DFT results

crystal, case, functional, remark, result
aminated monoclinic HfO2(001) with 3.8 × 10¹⁴ cm⁻² bridging NH2 and 3.8 × 10¹⁴ cm⁻² bridging OH, "surface O atom (bonded to H and 2 Hf; donating an H bond to O; 0.4 Å below the adsorbate-free surface's top heavy atom) beside reacted ClF3 (split into ClF (with no bond to the surface) and 2 × F (on Hf)), surface coverage 0.95 nm⁻²", r2SCAN ΔSCF on r2SCAN+rVV10 geometries, "its lab check passed, but had no case like this; the surface is metastable, as it has a lower form; other products may be lower", binding energy Eb of the oxygen 1s level with respect to the vacuum level of the surface without adsorbates (calibrated to one measured line) 535.93 eV; ΔBE(O 1s) vs. the substrate peak 1.22 eV; initial-state contribution to the O 1s core-level shift relative to the substrate peak 0.31 eV; final-state component of the O 1s CLS (referenced to the substrate line) 0.91 eV
hydroxyl-covered monoclinic ZrO2(-111) with a bridging OH density of 4.5 × 10¹⁴ cm⁻², "surface O atom (bonded to H and Zr, and to Zn of the adsorbate; 0.4 Å above the adsorbate-free surface's top heavy atom) beside intact adsorbed ZnEt2, surface coverage 0.75 nm⁻²", PBEsol ΔSCF on r2SCAN+rVV10 geometries, "its lab check passed, but had no case like this; a bond of the surface opens", binding energy Eb of the oxygen 1s level with respect to the vacuum level of the surface without adsorbates (calibrated to one measured line) 535.96 eV; ΔBE(O 1s) vs. the substrate peak 1.13 eV
AlN(10-10) surface with every topmost Al capped by one OH and every topmost N by one H, "surface O atom (bonded to H and Al, and to Al of the adsorbate; donating an H bond to O; level with the adsorbate-free surface's top heavy atom) beside intact adsorbed AlMe2Cl, surface coverage 1.08 nm⁻²", PBEsol ΔSCF on r2SCAN+rVV10 geometries, "its lab check passed, but had no case like this; the surface is metastable, as it has a lower form", binding energy Eb of the oxygen 1s level with respect to the vacuum level of the surface without adsorbates (calibrated to one measured line) 537.10 eV
amorphous InGaZnO4 with 6.9 OH groups/nm², "surface O atom (bonded to Ga, and to Si of the adsorbate; 0.4 Å above the adsorbate-free surface's top heavy atom) beside the adsorbed product of the step O-SiCl3* + H2O → O-SiCl2(OH)* + HCl (earlier: SiCl4 binds at O-H and loses Cl as HCl), surface coverage 0.86 nm⁻²", PBEsol ΔSCF on r2SCAN+rVV10 geometries, "its lab check passed, but had no case like this; one small patch, and a learned potential made the glass; the surface is metastable, as it has a lower form; the product may have lower forms", binding energy Eb of the oxygen 1s level with respect to the vacuum level of the surface without adsorbates (calibrated to one measured line) 536.27 eV; ΔBE(O 1s) vs. the substrate peak 1.63 eV
hydroxylated wurtzite ZnO(0001) with a bridging OH density of 5.6 × 10¹⁴ cm⁻², "surface O atom (bonded to 2 H and Zn; donating 2 H bonds to O; 0.6 Å above the adsorbate-free surface's top heavy atom) beside intact adsorbed hexafluoroacetylacetone (enol), surface coverage 0.92 nm⁻²", r2SCAN ΔSCF on r2SCAN+rVV10 geometries, "its lab check passed, but had no case like this; the slab has an unscreened polarization field; the slab's own field lowers the top's lines by roughly 0.2 eV against the substrate's; a bond of the surface opens", binding energy Eb of the oxygen 1s level with respect to the vacuum level of the surface without adsorbates (calibrated to one measured line) 535.78 eV; ΔBE(O 1s) vs. the substrate peak 2.50 eV; initial-state contribution to the O 1s core-level shift relative to the substrate peak 0.76 eV
"Si3N4(0001) (β phase, NH2: 6.0 nm⁻², NH: 6.0 nm⁻²)", "O atom (in C6H14O3V; bonded to V) of the adsorbed product of the step N-H* + VO(OiPr)3 → N-VO(OiPr)2* + iPrOH, surface coverage 0.67 nm⁻²", r2SCAN ΔSCF on r2SCAN+rVV10 geometries, "its lab check passed, but had no case like this; the product may have lower forms; less sure, as electrons probably drifted into a level that the hole pulls down", binding energy Eb of the oxygen 1s level with respect to the vacuum level of the surface without adsorbates (calibrated to one measured line) 534.78 eV
clean Si0.5Ge0.5(100)-p(2×2) with buckled dimers, "O atom (bonded to C) of intact adsorbed CO2, surface coverage 0.82 nm⁻²", r2SCAN ΔSCF on r2SCAN+rVV10 geometries, "one random arrangement of the alloy; less sure, as electrons probably drifted into a level that the hole pulls down", binding energy Eb of the oxygen 1s level with respect to the vacuum level of the surface without adsorbates (calibrated to one measured line) 536.08 eV
amorphous Al2O3 with 7.2 OH per nm², "O atom (bonded to C, and to Al of the surface; accepting an H bond from O) of intact adsorbed 2,2,6,6-tetramethyl-3,5-heptanedione (enol), coverage 0.45 per nm²", r2SCAN ΔSCF on r2SCAN+rVV10 geometries, "its lab check passed, but had no case like this; one small patch, and a learned potential made the glass; the surface is metastable, as it has a lower form", binding energy Eb of the oxygen 1s level with respect to the vacuum level of the surface without adsorbates (calibrated to one measured line) 537.56 eV; ΔBE(O 1s) vs. the substrate peak 1.53 eV; initial-state contribution to the O 1s core-level shift relative to the substrate peak 1.58 eV; final-state component of the O 1s CLS (referenced to the substrate line) -0.05 eV
Mo(110)/a-SiO2/Mo(110) MIM structure with 1.8 added oxygen atoms per nm², O atom (bonded to 1 Si at 1.57 Å and 1 La at 2.24 Å with an angle of 120°; bonded to the added La; 3.5 Å into the amorphous SiO2 from the electrode's outer plane) at La on Si's site (3.9 Å into the amorphous SiO2 from the electrode's outer plane) in a stack, r2SCAN ΔSCF, "atoms' shifts narrowly missed their lab check; one small model of the interface; the stack has a lower, rebuilt form; includes a wider rearrangement of the stack; atoms move off their sites; the oxide's binding energies are probably too high", Fermi-level-referenced O 1s binding energy (calibrated with one measured line) 529.70 eV
(101) surface of α-cristobalite SiO2 with a single-silanol density of 4.9 nm⁻², "O atom (in C2H6GaO3; bonded to 2 O) of the adsorbed product of the step O-GaMe2* + O3 → O-GaMe(OOOMe)* (earlier: GaMe3 binds at O-H and loses Me as CH4), surface coverage 0.61 nm⁻²", HSE06 ΔSCF on r2SCAN+rVV10 geometries, "its lab check passed, but had no case like this; the product may have lower forms; less sure, as electrons probably drifted into a level that the hole pulls down", binding energy Eb of the oxygen 1s level with respect to the vacuum level of the surface without adsorbates (calibrated to one measured line) 540.20 eV; ΔBE(O 1s) vs. the substrate peak 2.25 eV
clean anatase TiO2(101) surface, "surface O atom (bonded to 3 Ti, and to Zr of the adsorbate; 0.8 Å below the adsorbate-free surface's top heavy atom) beside intact adsorbed ZrCl4, surface coverage 0.86 nm⁻²", HSE06 ΔSCF on r2SCAN+rVV10 geometries, "its lab check passed, but had no case like this", binding energy Eb of the oxygen 1s level with respect to the vacuum level of the surface without adsorbates (calibrated to one measured line) 535.78 eV; ΔBE(O 1s) vs. the substrate peak 0.14 eV
hydroxylated bixbyite In2O3(111) surface with 3.4 bridging OH groups per nm², "surface O atom (bonded to 3 In; accepting an H bond from N; 0.4 Å below the adsorbate-free surface's top heavy atom) beside reacted Hf(NEtMe)4 (turned into C12H33HfN4 (with H from the slab, on O)), surface coverage 0.56 nm⁻²", HSE06 ΔSCF on r2SCAN+rVV10 geometries, "its lab check passed, but had no case like this; other products may be lower", binding energy Eb of the oxygen 1s level with respect to the vacuum level of the surface without adsorbates (calibrated to one measured line) 533.40 eV; ΔBE(O 1s) vs. the substrate peak -0.43 eV